[PBEsol] LiTi2O4 (Imm2), wavelength: 633, thickness: 200: CIELAB b* = 1, chroma √(a*² + b*²) = 22, solar absorptivity of a planar surface = 67 %, light transmittance τ_v of a layer of thickness 200 nm under daylight illumination = 17 %, hyperbolic bandwidth = 1.66 eV, ΔR between polarizations at 633 nm = 32 points
[r2SCAN] Rh5Zn2In33Ga4 (P4), wavelength: 633, thickness: 10: CIELAB b* = 1, chroma √(a*² + b*²) = 1, solar absorptivity of a planar surface = 26 %, light transmittance τ_v of a layer of thickness 10 nm under daylight illumination = 16 %, hyperbolic bandwidth = 0.00 eV, ΔR between polarizations at 633 nm = 2 points